First-principles data

AlBN2 in R3m, #160 (under 1.5 GPa) was studied in r²SCAN, where its volume change equals -0.571 %.
Nd2AuZnSi2 in P-6m2 (at 2 GPa) was studied in GGA-PBEsol, where its volume change equals -2.622 %.
Al2TeSe4 in I4/m, #87 (under 1.5 GPa) was studied in r²SCAN, where its volume change equals -5.998 %.
CdZnS2 in P-4m2, #115 (under 1 GPa) was studied in r²SCAN, where its volume change equals -1.413 %.
Within r²SCAN, chalcopyrite CdSiP2 (under 1 GPa) is found to have a volume change of -1.146 %.
Al5AsSb4 in I-4, #82 (under 1.5 GPa) was studied in r²SCAN, where its volume change equals -2.372 %.
Within r²SCAN, Ba2TaSnO6 in P4/mmm (at 12 GPa) is found to have a volume change of -8.423 %.
K2TlInCl8 in I-4, #82 (under 3 GPa) was studied in r²SCAN, where its volume change equals -12.68 %.